{"formula": "Al5Rh2Mo", "sg": "Cm", "xc": "PBEsol", "density of states N(E) averaged over approximately EF ± 0.2 eV [states/eV per atom]": 0.424}
{"formula": "hexagonal niobium diboride", "case": "+2.25% [1-100]/[11-20] shear strain", "xc": "r2SCAN", "mean nearest-neighbor separation [Å]": 1.992, "shortest B nearest-neighbour distance [Å]": 1.773, "maximum distance from B to its first-shell neighbors [Å]": 1.810}
{"formula": "Cs2SCl2Br4", "sg": "I4/mmm", "xc": "r2SCAN", "volume [A^3/atom]": 33.4}
{"formula": "In4AuAgZr2", "sg": "Amm2", "xc": "SOGGA", "density of states N(E) averaged over approximately EF ± 0.2 eV [states/eV per atom]": 0.475}
{"formula": "Tl2Ag2SeS", "sg": "I-4m2", "xc": "r2SCAN", "volume [A^3/atom]": 24.9}
{"formula": "SrCuTeF", "sg": "P4/nmm", "xc": "LDA", "hole effective mass mh* harmonically averaged over directions [m_e]": 0.438}
{"formula": "PbSnPd6Mg4", "sg": "C2/m", "xc": "r2SCAN+rVV10", "density of states N(E) averaged over approximately EF ± 0.4 eV [states/eV per atom]": 0.344}
{"formula": "WZrS3Se", "sg": "Pm", "case": "uniaxial strain ∥ [001]: +3%", "xc": "rev-vdW-DF2", "volume [A^3/atom]": 20.5}